Computed values

| formula | case | method | remark | result |
|---|---|---|---|---|
| the gas-phase dissociative electron attachment e⁻ + Sn(vinyl)4 → Sn(vinyl)3 + C2H3⁻ | - | r2SCAN-D4//ωB97X-D3(BJ) | not checked against measurements | thermochemical reaction threshold ΔE(0 K) 2.45 eV |
| gaseous TiCl3(NCO) | name: trichloro(isocyanato)titanium | B2GP-PLYP-D3(BJ)//ωB97X-D3(BJ) | not checked against measurements | vertical IP 11.46 eV; adiabatic IE 11.01 eV; VEA 2.07 eV; adiabatic electron affinity (AEA) 2.68 eV; anion VDE 3.14 eV |
| a-In–Ga–Zn–O with cation ratio In:Ga:Zn = 10:1:1 | O atom (bonded to 3 In; 3.78 Å from the defect) at an O vacancy holding one H (charge -1; as H on metal; the missing O was bonded to 4 In; nearest metals In at 2.2 Å, In at 2.2 Å, In at 2.2 Å, In at 2.3 Å and In at 3.6 Å) | LAK on r2SCAN geometries | such values missed their lab check; a learned potential made the glass; it may ionize in a larger cell; metals trap two of the electrons, and in HSE06 such forms are almost never as stable as charge +1 | ¹⁷O NMR quadrupolar coupling parameter C_Q 3.95 MHz |
| diffusion of the Si vacancy along the coincidence interface of tetragonal MoSi2(110) with Si-terminated 3C-SiC(111) | domain-matched at 4:9 surface unit cells, 0.1° twist, SiC carrying strains of -2% and -2.3% | PBEsol | the same calculation in r2SCAN missed its lab check; an idealized interface | [1̄11] migration barrier 0.94 eV; E_a for in-plane migration perpendicular to [1̄11] 0.94 eV; lowest-direction migration energy relative to bulk 0.35 eV; migration barrier in the easiest direction minus the bulk's, plus the segregation energy -0.56 eV |
| H adsorbed on clean Cu(100), coverage 15.8 nm⁻² | reaction H(g) → H(surface), 1.01 nm² surface cell | r2SCAN+rVV10 | this method missed its lab check; a rebuilt layer, which a real surface needn't reach | mean energy change of the reaction on going from zero to this coverage -2.51 eV |
| gas-phase dissociative electron attachment e⁻ + InF3(NCMe) → InF2(NCMe)⁻ (as loosely held pieces) + F | NCMe: acetonitrile | ωB97M-V//ωB97X-D3(BJ) | not checked against measurements | thermochemical reaction threshold ΔE(0 K) 1.62 eV |
| CN(a) → C(a) + N(a) step on a CoSi₂(111) slab with Si termination | - | RPBE//rev-vdW-DF2 | a much lower path may exist | energy barrier for the surface reaction from the adsorbed initial state 2.37 eV |
| CoH⁻ + F dissociation channel of electron attachment to an isolated CoHF molecule | - | r2SCAN-D4//ωB97X-D3(BJ) | not checked against measurements; a ground state's spin is unsure | thermochemical reaction threshold ΔE(0 K) 4.18 eV |
| OH-terminated α-quartz SiO₂(0001) (geminal silanols, 9.7 OH/nm²) | etch step (*O)SiF3 + COF2(g) → *OCOF + SiF4(g) (COF2 breaking the last Si-O back bond; once the site has reacted with 1 HF), 1.44 nm² surface cell | transition-state theory on rev-vdW-DF2//r2SCAN+rVV10 | r2SCAN+rVV10 missed its lab check on barriers | base-10 logarithm of the reaction rate in s⁻¹ per unoccupied site, starting from the gaseous reactant at 1 Torr and 25 °C -44.7; base-10 logarithm of the reaction rate in s⁻¹ per unoccupied site, starting from the gaseous reactant at 1 Torr and 250 °C -26.0; base-10 logarithm of the reaction rate in s⁻¹ per unoccupied site, starting from the gaseous reactant at 1 Torr and 600 °C -15.8; log10 of the rate constant in s⁻¹ for reaction from the adsorbed state at 25 °C -36.3; log10 of the rate constant in s⁻¹ for reaction from the adsorbed state at 250 °C -16.5 |
| the Si adatom on Ca-terminated CrB-type CaSi(010) | ideal cut, lowest-energy termination | r²SCAN | not checked against measurements; uses lower magnetic states in which it wasn't relaxed | Vineyard attempt frequency along [001] 6.0 THz; magnitude of the imaginary mode frequency at the saddle point for the hop along [001] 2.8 THz |
| CH₃C(CH₂)O on Mo(110) | - | optB88-vdW//rev-vdW-DF2 | the same calculation in rev-vdW-DF2 missed its lab check | reaction energy to form it from the gases CH₄, H₂O and H₂ 0.97 eV |
| wurtzite Ga₀.₇₅Sc₀.₂₅N alloyed with Gd at 16.7% of the cation sites | stress-free, Ga₂₈Sc₁₂Gd₈N₄₈ SQS supercell, one configuration | r2SCAN+rVV10 | - | mean BEC of Ga perpendicular to c 2.75 e; mean Z*_∥(Ga), parallel to c 2.81 e; mean BEC of Gd perpendicular to c 3.21 e; mean Z*_∥(Gd), parallel to c 3.49 e; mean BEC of Sc perpendicular to c 3.06 e; mean Z*_∥(Sc), parallel to c 3.38 e |
| the gas-phase dissociative ionization e⁻ + Zn(OH) → Zn⁺ + OH + 2 e⁻ | - | ωB97M-V//ωB97X-D3(BJ) | not checked against measurements | thermochemical reaction threshold ΔE(0 K) 11.17 eV |
| Ge(100)-(2×1) with H-Ge-Ge-H surface dimers | reaction Ge-H* + ZnEt2 → Ge-ZnEt* + C2H6 (ligand exchange on a hydrogen-ended surface), 1.28 nm² surface cell | ωB97M-V//r2SCAN+rVV10 with a CCSD(T) cluster correction | not checked against measurements | activation barrier from the adsorbed state 1.37 eV; relative energy of the transition state (zero = separated reactants) 0.74 eV; backward barrier from the adsorbed products 2.29 eV; effective energy barrier including the desorption step (largest climb from any state to any later state) 1.37 eV |
| gas-phase ion-pair formation e⁻ + Cu(acac)(CO) → Cu(CO)⁺ + acac⁻ + e⁻ | acac: acetylacetonato | r2SCAN-D4//ωB97X-D3(BJ) | not checked against measurements | thermochemical reaction threshold ΔE(0 K) 8.96 eV |
| an isolated pair of neutral Ti and Se atoms | lowest electronic state found, relative to the separate atoms | scalar-relativistic ωB97M-V | not checked against measurements | E_int at R = 1.2 Å 47.12 eV; E_int at R = 1.3 Å 30.55 eV; E_int at R = 1.4 Å 18.77 eV; E_int at R = 1.5 Å 10.64 eV; E_int at R = 1.6 Å 5.242 eV; E_int at R = 1.8 Å -0.686 eV |